DFT results

Crystal & Space group & System & Functional & Result \\
\hline
monoclinic YNbO$_4$ & P2$_1$, monoclinic & - & PBEsol & B$_0$ 147 GPa \\
PdNb2S6 & C2/m & sheet, 1 layer & rev-vdW-DF2 & near-Fermi-level density of states (DOS, window half-width ≈ 0.2 eV) 0.172 states/eV per atom \\